1. tetragonal SiS2 (I-42d), neutral Si-on-S antisite, 24-atom cell, Si-rich: GGA-PBEsol formation energy 2.47 eV
2. monoclinic Sn2Ge3SiN8 (Cm), point defect Va(N)⁰ (site 5 of 6), 28-atom supercell, referenced to the pure elements: TPSS (remark: doubtful: it includes the strain energy of another functional's geometry) formation energy 1.73 eV
3. InGa2AlO6 (R3), neutral H interstitial, 40-atom cell, from the pure elements: GGA-PBE formation energy 1.74 eV
4. trigonal WMoAl10 (P312), point defect Va(Al)⁰ (site 2 of 5), 36-atom supercell, referenced to the pure elements: LDA (remark: doubtful: it includes the strain energy of another functional's geometry) formation energy 2.20 eV